Calculated properties

Formula, Symmetry, System, Theory, Remark, Result
MgLa2O4, No. 64, "(1 1 0)-oriented surface, 12.5 Å thick", PBEsol, -, surface formation energy 1.30 J/m²
TmBi2O4Cl, P4/mmm, -, TM, -, DOS near E_F (about ±0.4 eV) 0.390 states/eV per atom; DOS spin polarization near E_F -99.90 %; maximum atom-resolved spin moment 1.860 μB
tristrontium aluminate, No. 139, "(1 0 1)-oriented surface, 11.0 Å thick", rigid-ion Morse (force field), -, surface formation energy 1.00 J/m²
Hf6PtTe2, P-62m, -, r2SCAN, -, lattice parameter along the a axis 7.679 Å; lattice parameter c 3.701 Å; density 13.37 g/cm^3; mean NN distance 2.827 Å; closest atom–atom distance 2.661 Å
WMn2, No. 227, "substitutional chromium impurity at the manganese site (CrMn), substituted fraction x = 1/16", r2SCAN, -, lattice parameter along the a axis 6.638 Å; average nearest-neighbor distance at the 6-coordinate dopant site 2.344 Å; relative change in mean atomic volume 0.392 %
Ta4WRu3, No. 139, -, r2SCAN+D3(BJ)-ATM, -, DOS near E_F (about ±0.4 eV) 0.806 states/eV per atom
Ta5W4Pd, No. 123, -, PBEsol, -, volume per atom 16.5 A^3/atom
LiMnZrS4, No. 74, -, BEEF-vdW, -, net magnetic moment μ 0.57 Bohr magnetons per atom
SrMnSb2, No. 129, "(1 0 1)-oriented surface, 12.2 Å thick", HSE06, not the ground state; doubtful, work function φ 4.33 eV
BaHf3N4, P63/mmc, "C substituting for N (3-fold site), 1 in 24", mBEEF, doubtful: it includes the strain energy of another functional's geometry, substitutional energy 2.33 eV
Cr4Fe, No. 12, "(0 1 0)-oriented surface, 8.0 Å thick", PBEsol, -, work function φ 5.03 eV
CsLiTlBi, No. 160, -, HSE06, -, theoretical band gap 0.69 eV
ScZn2, P63/mmc, "neutral Zn vacancy (12-fold site), 36-atom cell", PBEsol, -, DOS near E_F (about ±0.4 eV) 0.866 states/eV per atom
SrAu2Cu, No. 166, "(11-20)-oriented surface, 11.1 Å thick", MS-PBEl, -, theoretical band gap 0.00 eV
BiSbAs2, No. 6, -, MS-PBEl, -, DOS near E_F (about ±0.4 eV) 0.160 states/eV per atom
VMoSb4, No. 8, "substitutional tungsten impurity at the molybdenum site (W_Mo), substituted fraction x = 1/6", PBEsol, -, substitutional energy 0.68 eV
TiSi3TaC5, P3m1, "neutral Li interstitial, 40-atom cell, from the pure elements", MACE-MPA-0 (machine-learned potential), -, ΔE_f 0.71 eV
Pd7WAl16, No. 69, pair in the close arrangement, PET-OMat-S (machine-learned potential), -, binding energy E_b of the defect pair (negative for attraction) -0.328 eV
Mg2ZnWO6, No. 146, "substitutional silver impurity at the magnesium site (AgMg) (site 2 of 2), substituted fraction x = 1/8", r2SCAN, -, M_tot per cell 1 μB; maximum atom-resolved spin moment 0.438 μB
SiO2, C2/m, "Fe substituting for Si (site 1 of 3), 1 in 12", PBEsol, -, M_tot per cell 4 μB; maximum atom-resolved spin moment 2.857 μB
Fe2Al, No. 139, "(1 0 0)-oriented surface, 4.3 Å thick", r2SCAN, -, surface formation energy 2.28 J/m²
Cs2RuCl2Br4, No. 139, -, PBEsol+DMFT, -, largest lasting magnetic moment of any d shell in the paramagnetic regime 1.732 μB; largest instantaneous d-shell magnetic moment 2.125 μB
NbSnS2Se2, No. 164, "neutral sulfur interstitial (S_i), supercell size: 24 atoms, reference: pure elements", LDA, doubtful: it includes the strain energy of another functional's geometry, ΔE_f 0.56 eV
Ga9Al6P3As10Te2, No. 1, two widely spaced dopants, HSE06, -, theoretical maximum gap around the Fermi energy 1.699 eV